Calculated properties

[r²SCAN] Ta5RuRh4 in P4/mmm: plasma frequency = 6.19 eV, Fermi velocity vF (rms) = 5.36 ×10⁵ m/s, bulk resistivity × electron mean free path = 7.40 ×10⁻¹⁶ Ω m², lowest free-carrier plasma energy = 5.12 eV, maximum plasma energy ħω_p = 6.66 eV, ρ × λ (best axis) = 6.42 ×10⁻¹⁶ Ω m²
[r²SCAN] Sr2Ga3Ge in No. 25: principal EFG component Vzz at the Ge site = -3.40 ×10²¹ V/m², germanium electric field gradient (EFG) asymmetry parameter = 0.79, magnitude of e²qQ/h at the Ge site = 16.1 MHz, highest Ge NQR frequency = 2.55 MHz
[r²SCAN] bassanite (Ca2(SO4)2·H2O) in No. 5: n-type DOS effective mass = 0.58 mₑ, CB effective density of states at 300 K = 1.1e+19 cm⁻³, energy difference between the first and second conduction bands = 0.95 eV, mh* = 28 mₑ, mdh* = 17 mₑ, effective DOS Nv (T = 300 K) = 1.8e+21 cm⁻³
[r2SCAN+rVV10] Cs2RbSr2Cl7 in I4/mmm: me* (∥ ab) = 0.44 mₑ, electron effective mass me* along the c direction = 0.48 mₑ
[r²SCAN] Pt5GeSb in No. 123: occupation n_5d per Pt atom = 9.0, centroid of the occupied Pt 5d PDOS (EF = 0) = -3.68 eV, occupation n_4s per Ge atom = 1.5, centroid of the occupied Ge 4s PDOS (EF = 0) = -9.37 eV, occupation n_4p per Ge atom = 2.7, centroid of the occupied Ge 4p PDOS (EF = 0) = -5.43 eV
[r²SCAN] Ba2Zn3SnGe4 in No. 115: imaginary part of the dielectric constant due to interband transitions at 0.5 eV = 24, imaginary part of the dielectric constant due to interband transitions at 0.75 eV = 14, imaginary part of the dielectric constant due to interband transitions at 1 eV = 16, imaginary part of the dielectric constant due to interband transitions at 1.25 eV = 22, imaginary part of the dielectric constant due to interband transitions at 1.5 eV = 22, imaginary part of the dielectric constant due to interband transitions at 2 eV = 23
[r2SCAN + SOC] BaMgBiH in No. 156: depth of the split-off band below the valence-band maximum = 1.61 eV, magnitude of the valence-band spin splitting = 0.00 meV, conduction-band spin splitting Δc = 20 meV, spin-splitting coefficient α for conduction electrons = 0.65 eV Å
[r²SCAN] Pt6CuSn in P4/mmm: atomic volume = 15 Å3/atom
[r²SCAN] La2ScHfPt2 in No. 72: shear modulus of elasticity = 21.2 GPa, elastic modulus = 58.7 GPa, Poisson's ratio = 0.39, D_calc = 9.80 g/cc, hydrostatic bulk modulus = 85.6 GPa, A^U = 1.2
[r2SCAN shifted to the HSE06 gap] infinite-layer CaCuO2: long-wavelength refractive index = 2.47, high-frequency dielectric constant = 6.10, index of refraction n for 589 nm light = 2.76, long-wavelength refractive-index anisotropy = 0.758, optical anisotropy Δn (589 nm) = 1.092, optical absorption edge at 1 μm⁻¹ (direct transitions only) = 3.21 eV
[r²SCAN] La4YN4 in No. 12: occupation n_5d per La atom = 1.7, centroid of the occupied La 5d PDOS (EF = 0) = -2.49 eV, occupation n_4f per La atom = 0.2, centroid of the occupied La 4f PDOS (EF = 0) = -2.45 eV, occupation n_4d per Y atom = 1.4, centroid of the occupied Y 4d PDOS (EF = 0) = -2.74 eV
[r2SCAN+rVV10] C3H6AuIN2S in P21/c: bulk elastic modulus = 15 GPa